Calculations on hexagonal Y2AuP3 (#187) with WC (remark: doubtful: it includes the strain energy of another functional's geometry) yield an E_f of -0.8 eV per atom.
Calculations on orthorhombic Hf2TiNbN4 (#47) with PET-OMat-S (machine-learned potential) yield a volume per atom of 11 Å³ per atom.
With PBE, we obtain for trigonal SiGe (#156) an a-axis lattice constant of 3.961 Å, a length of lattice vector c of 12.99 Å, a calculated density of 3.790 g/cm3, an average distance from each atom to its closest neighbor of 2.407 Å, a shortest bond length from Ge to its first coordination sphere of 2.426 Å and a first-shell Ge bond distance (max.) of 2.501 Å.
Calculations on a two-dimensional crystal of InS (in-plane uniaxial ε = -0.75%, ⊥ shortest lattice translation) with PBE yield a strain energy of 0.335 meV atom⁻¹ and a 2D uniaxial stress σ (positive in tension) of -0.403 N/m.
Calculations on cubic CuLi2Sn (#225) with LDA (remark: without LO-TO splitting) yield a highest Γ-point phonon frequency of 401 cm^-1.
Calculations on rhombohedral CsKCl2 (#166) (+0.5% isotropic strain within the (0001) plane) with SevenNet-0+D3(BJ) (machine-learned potential) yield a strain energy of 0.125 meV atom⁻¹ and an average in-plane normal stress (+ tensile, − compressive) of 0.109 GPa.
With r2SCAN, we obtain for orthorhombic W5MoN6 (#44) (+4.5% isotropic strain within the (001) plane) a density of electronic states g(E) within roughly 0.4 eV on either side of the Fermi level of 0.391 states/eV per atom, a strain energy of 86.62 meV atom⁻¹ and an average in-plane normal stress (+ tensile, − compressive) of 25.69 GPa.
With PBE, we obtain for L21 Ru2FeSn a calculated density of 10.37 g/cm3.
With rev-vdW-DF2, we obtain for GaGe2SbSe5 (P3m1) a volume per atom of 24 Å³ per atom.
With PBE, we obtain for FeCo2Ni (P4/mmm) (-1% uniaxial strain along [100]) a magnetic moment per atom of 1.5 μB/atom.
Calculations on HfWN2 (P-6m2) with MACE-MPA-0 (machine-learned potential) yield a lowest zone-center optical phonon frequency (negative if imaginary) of -60.28 cm^-1.
With rev-vdW-DF2, we obtain for PbSi3C2Ge2 (R3m) a volume per atom of 17 Å³ per atom.